Simulation summary

At the DFT (PBE) level, the (010) surface of WMoGeSi3 (space group Amm2) (film 9.2 angstroms in thickness) shows a mean NN distance of 2.546 Å, a height difference between the highest and lowest nuclei in the film of 7.430 Å and a minimum distance between any two atoms of 2.511 Å.
According to DFT (PBEsol), AlCu (space group R-3m) has a lattice parameter along the a axis of 2.752 Å and a c lattice constant of 12.19 Å.
According to DFT (PBEsol), Mn replacing Ta in TaSiAs (space group P4/nmm) (1 of 8 replaced) has a DOS within ~0.4 eV of EF of 0.274 states/eV per atom, a spin polarization near the Fermi level of 4.82 %, a net magnetic moment of the simulation cell (spin only) of 2.179 μ_B and a largest atomic spin magnetic moment of 2.108 μ_B.
According to PET-OMAD-S (machine-learned potential), the (100) surface of ZrPtGe2 (space group Pmn21) (film 4.1 angstroms in thickness) has a surface energy σ of 1.3 J/m2.
At the MACE-MPA-0 (machine-learned potential) level, the (001) surface of zincospiroffite (Zn2Te3O8) (film 5.8 angstroms in thickness) shows a surface energy σ of 0.4 J/m2.
At the DFT (PBEsol) level, TlAlPSb (space group P3m1) shows a lattice parameter along the a axis of 4.300 Å, a c lattice constant of 7.029 Å, a ρ_calc of 5.666 g/cm³, a mean NN distance of 2.506 Å and a mean nearest-neighbour (NN) distance of antimony for a coordination number of 4 of 2.703 Å.
According to PET-OMat-S+D3(BJ) (machine-learned potential), HfVO4 (space group P21) has a B0 of 183 GPa.
According to DFT-LDA, LaYH6O6 (space group P-6) has a ρ_calc of 4.480 g/cm³, a mean NN distance of 1.190 Å, a lattice parameter along the a axis of 6.271 Å, a c lattice constant of 3.590 Å, a mean nearest-neighbour (NN) distance of lanthanum for a coordination number of 9 of 2.502 Å and a mean nearest-neighbour (NN) distance of yttrium for a coordination number of 9 of 2.400 Å.